Calculated properties

Formula, Method, Interfacial separation [Å]
Pb(001) coating on HfO2(−111) (baddeleyite type), r2SCAN+rVV10, 2.39
Mo(110) on CaTiO3(100) (orthorhombic perovskite structure), r2SCAN+rVV10, 1.45
Rh(111) coating on lithium niobate-structured LiTaO3(11−20), r2SCAN+rVV10, 1.74
In(101) coating on Si3N4(10−10) (α-silicon nitride type), r2SCAN+rVV10, 2.47